First-principles data

Ir8Ge (I4/mmm), cell parameters taken from Ni8Ge by r2SCAN => average distance from each atom to its closest neighbor 2.456 Å, mean Ir-site bond distance (CN = 12) 2.479 Å
AgF2H (R-3m), under biaxial strain of +2% in the (0001) plane, other dimensions fixed by rSCAN => strain energy per atom 1.963 meV per atom, mean in-plane stress σ_∥ (positive = tensile) 1.654 GPa
Na2BePbP2 (P3m1) by r2SCAN => bulk modulus B_0 39 GPa
GeRuSi (Pnma) by r2SCAN => density 7.571 g/cm³, average distance from each atom to its closest neighbor 2.453 Å, cell length a 5.926 Å, cell parameter along the b axis 4.288 Å, c-axis lattice parameter 6.966 Å, mean Ge-site bond distance (CN = 16) 3.035 Å
CrVF6 (R-3) by r2SCAN => cell length a 4.956 Å, c-axis lattice parameter 13.41 Å, density 3.789 g/cm³, average distance from each atom to its closest neighbor 1.919 Å
orthorhombic perovskite SrMoO3 (Imma), [100], [001] shear strain component = +6.75% by HSE06 => calculated VBM–CBM gap 0.00 eV
TiSiO4 (Cmmm) by LDA => average volume per atom 8.8 A^3/atom
Ba3SrCu2O6 (C2) by mBEEF (remark: doubtful: it includes the strain energy of another functional's geometry) => heat of formation -2.22 eV atom⁻¹
TmMn2Ge2 (I4/mmm), (110) biaxial strain, ε = -1.5% by rMS-RPBEl => magnetization M 1.17 μ_B/atom
W2Ru7Co (P3m1) by HSEsol => magnetization M 0.16 μ_B/atom
AgGaS2 (P3m1) by HSE06 => elastic tensor component C33 175.6 GPa, elastic tensor component C44 17.17 GPa, ν (Hill average) 0.404, longitudinal wave speed c_L in a polycrystal 4.353 km/s, v_t (polycrystal) 1.744 km/s, elastic Debye temperature θ_D 220.6 K [experiment: AgGaS2 (I-42d): Poisson's ratio 0.37, Debye temperature 255 K (T → 0 K)]
YTiF6 (Fm-3m) by SCAN+rVV10 => D(E) averaged from about 0.2 eV below to about 0.2 eV above E_F 0.928 states/eV per atom, spin polarization near E_F 100 %, maximum site-projected spin moment 0.902 μ_B
ZrMo2O8 (C2/m), +1.6% axial strain along [001] at fixed cross-section by HSE06+D3(BJ) => calculated VBM–CBM gap 4.32 eV
C6H8Al2O4 (P-1), +2% uniaxial strain parallel to [001] by evGW@r²SCAN => calculated minimum direct band gap 6.268 eV
FePt2Ag (P4/mmm) by N12 => magnetization M 0.85 μ_B/atom
Mn3N (P-6m2) by MACE-MPA-0 (machine-learned potential) => heat of formation -0.25 eV atom⁻¹ [experiment: Mn3N (phase not stated): formation enthalpy -0.338 eV/atom (298 K)]
AgCu (P21/m), -1.5% uniaxial strain along [001] by MACE-MPA-0 (machine-learned potential) => strain energy per atom 0.894 meV per atom, uniaxial tensile stress (negative in compression) -1.294 GPa
ScAl6GaN8 (P3m1), +2.4% uniaxial strain parallel to [0001] by PBEsol => median of the optical transition energies 7.633 eV, strain energy per atom 5.637 meV per atom, uniaxial tensile stress (negative in compression) 7.093 GPa
Hf6CoS2 (P-62m) by WC => D(E) averaged from about 0.2 eV below to about 0.2 eV above E_F 0.556 states/eV per atom
Ir2NiCu2Al5 (Cm), (010) biaxial strain, ε = +3% by PET-OMAD-S (machine-learned potential) => strain energy per atom 18.99 meV per atom, mean in-plane stress σ_∥ (positive = tensile) 6.779 GPa
Na4GaCl5 (C2/m), (001) biaxial strain, ε = +2% by HSE06 => calculated minimum direct band gap 4.928 eV, strain energy per atom 2.114 meV per atom, mean in-plane stress σ_∥ (positive = tensile) 0.839 GPa
Pb3Zn2S5 (I-4m2) by PBEsol => hole effective mass m_h* harmonically averaged over directions 0.604 m_0, median of the optical transition energies 4.067 eV
NaMg2AlSe4 (I-42m) by SG4 => average volume per atom 25.9 A^3/atom
K2CaTiSe4 (P1) by r2SCAN (remark: doubtful) => average electron effective mass 2.32 m_0